r2SCAN (relaxing) gives a Σ = 7 (123) iridium grain boundary with one chlorine solute atom on its most confined substitutional site a per-defect segregation energy of -1.76 eV, a grain boundary formation energy of 0.499 J m-2 and a grain-boundary free volume of 0.965 Å.
OrbMol (a learned potential, on PBE0 structures) gives H3Ge–NH2 bond insertion by AlF a binding energy (BE) of the intermediate complex of 43.06 kJ/mol, an insertion barrier height of 45.81 kJ/mol and an E(products) − E(reactants) of -165.29 kJ/mol.